crystal	symmetry	case	method	result
tetragonal CsCaAl₆Ge₂	P4/mmm, #123	-	PBE	calculated band gap 0.00 eV
orthorhombic ZrCl₄	Pca2₁, #29	-	r2SCAN with spin-orbit coupling, ΔSCF scaled to measurement	energy of Bi³⁺'s A band in absorption 3.54 eV
cubic NaNi₂Ga (100)	Fm3̄m, #225	-	r²SCAN	work function 2.47 eV
ThRhSb	F-43m	(100) surface	r2SCAN+rVV10	surface energy 1.32 J/m2